Simulation summary

With r²SCAN, we obtain for the (110) surface of MnFeB8 (P2/m) (5.0 Å film) a calculated band gap of 0.00 eV.